DFT-r2SCAN predicts that Nb2AsP (space group Cm, #8) (+1.5% uniaxial strain parallel to [001]) has a unit cell dimension a of 12.07 Å, a unit-cell parameter b of 3.383 Å, a c of 10.32 Å, a calculated density of 7.196 g/cc, a ⟨d_NN⟩ of 2.567 Å and a minimum first-shell distance around As of 2.596 Å.

rSCAN predicts that VSiC2 (space group R3m, #160) has a formation energy per atom of -0.02 eV atom⁻¹.

DFT-HSE06 predicts that AgInTe2 (space group Pmc2_1, #26) has a median optical transition energy E_med of 4.419 eV.

DFT-r2SCAN predicts that MgCd5Se2Te4 (space group P3m1, #156) has a Debye temperature (elastic) of 169.4 K.